Calculations on a 2D sheet of ZrSnS4 with GGA-PBEsol yield an electron affinity χ of 6.29 eV.